the gas-phase dissociative electron attachment e⁻ + ZnMe(OEt) → ZnMe + OEt⁻ was studied in ωB97M-V//ωB97X-D3(BJ) (remark: not checked against measurements), where its thermochemical threshold energy at 0 K equals 2.12 eV.
Within PBE0-D3(BJ)//ωB97X-D3(BJ), the gas-phase dissociative ionization e⁻ + Rh(CO)3 → Rh(CO)2⁺ + CO + 2 e⁻ (remark: not checked against measurements; a ground state's spin is unsure) is found to have a thermochemical threshold energy at 0 K of 9.31 eV.